Simulation summary

When EuIrSnGe (Cmc2_1, #36) is calculated with r2SCAN, the largest atomic magnetic moment is 6.76 Bohr magnetons, the saturation magnetisation μ_0M_s is 0.00 T, the magnitude of the spin polarization at the Fermi level is 0.0 % and the energy of the lowest non-ferromagnetic order relative to the ferromagnetic state is -2 meV per magnetic atom. When EuMn2B6 (Immm, #71) is calculated with r2SCAN, the bulk modulus K is 186 GPa. We ran r2SCAN on KCrO2 (R3m, #160) and found that its total magnetic moment per atom is 0.00 μB per atom. We ran r2SCAN on La3Rh3As4 (I-43d, #220) and found that its mass per unit volume is 7.84 g/cm³, its energy relative to competing phases is 258 meV per atom, its E_coh per atom is 4.99 eV per atom and its electronic density of states at the Fermi level N(EF) is 0.64 per eV per atom. When CaMgGe (Pnma, #62) is calculated with r2SCAN, the mass per unit volume is 3.28 g/cm³, the energy relative to competing phases is -93 meV per atom and the E_coh per atom is 3.22 eV per atom. We ran r²SCAN+rVV10 on V2MoO8 (Cmm2) and found that its total magnetic moment per atom is 0.00 μB per atom. We ran rev-vdW-DF2 on KTl2AuO2 (Pnnm, #58) and found that its ΔE_vac across an isolated layer is 0.00 eV. We ran r2SCAN on CaFe3Co2 (P6/mmm) and found that its total magnetic moment per atom is 1.92 μB per atom. We ran r2SCAN on RbAu3Se2 (P-3m1) and found that its r2SCAN electronic dielectric constant is 5.89. When CsTl2LuF6 (R3) is calculated with r2SCAN, the total magnetic moment per atom is 0.00 μB per atom. We ran r²SCAN+rVV10 on KMn4AsSe3 (I4mm) and found that its heat of formation is -0.84 eV per atom. When Fr3AlCl6 (P21/c) is calculated with r²SCAN+rVV10, the mass per unit volume is 4.40 g/cm³ and the energy relative to competing phases is 46 meV per atom.